Computed values

[r2SCAN+rVV10] amorphous SiO2 of ordinary density, built by bond switching, one H2O molecule, at one cell's lowest site, centred 2.62 Å from the nearest atom of the undisturbed glass, closest contact H to O 2.00 Å (remark: not checked against measurements; the glass is a bond-switching model): solution energy (from the free gas, negative if bound) = -0.56 eV, zero-point correction to the solution energy = 0.09 eV
[PBE0-D3(BJ) on r2SCAN+rVV10 geometries] hydrogenated amorphous silicon nitride (SiN:H) with 20% H (modelled as Si44N62H26), one CO2 molecule, at one cell's lowest site, centred 2.11 Å from the nearest atom of the undisturbed glass, closest contact O to H 2.07 Å (remark: not checked against measurements; the glass is a bond-switching model; for the intact gas, which may also react with the glass): solution energy (from the free gas, negative if bound) = -0.18 eV
[optB86b-vdW on r2SCAN geometries] NiAl (space group Pm-3m, #221), Zn(Al) defect (remark: not checked against measurements): solution energy (against bulk Zn and bulk Al) = 0.79 eV
[r2SCAN+rVV10 on rescaled r2SCAN geometries] TiSi₂ (space group Fddd, #70), S at a vacancy trap on the Ti sublattice, S coordination: 4 Ti + 6 Si, one Si shifted from Si site to Ti site, includes vacancy creation, reference states: gaseous S₂ for S, pure element for removed Ti (remark: not checked against measurements): solution energy (without zero-point energy) = 3.43 eV, solution energy (with zero-point energy from r2SCAN) = 3.46 eV
[RPBE on r2SCAN geometries] NiSi (space group Pnma), Au on Ni's site (remark: not checked against measurements): solution energy (against bulk Au and bulk Ni) = 1.72 eV
[r2SCAN on r2SCAN+rVV10 geometries] OSG network (SiCOH) of composition Si₃₂C₁₆O₄₈H₃₂ whose bridging units are 25% CH₂, one NO molecule, energetically preferred site in one glass model, centered 2.93 Å from the nearest atom of the unperturbed network, closest approach N–O at 2.76 Å (remark: not checked against measurements; the glass is a bond-switching model; the search can miss sites where the gas takes an electron or reacts): solution energy (from the free gas, negative if bound) = -0.14 eV
[RPBE on rescaled r2SCAN geometries] TaC (space group Fm-3m), interstitial B, most stable site, B next to 3 C and 1 Ta, B taken from B2H6 with release of H2 (remark: not checked against measurements): solution energy (without zero-point energy) = 3.88 eV, solution energy (with zero-point energy from r2SCAN) = 3.59 eV
[r2SCAN on r2SCAN+rVV10 geometries] hydrogenated amorphous carbon (a-C:H) with 36% H (modelled as C96H54), one HCl molecule, at one cell's lowest site, centred 2.35 Å from the nearest atom of the undisturbed glass, closest contact H to H 2.25 Å (remark: not checked against measurements; the glass is a bond-switching model; for the intact gas, which may also react with the glass): solution energy (from the free gas, negative if bound) = 0.00 eV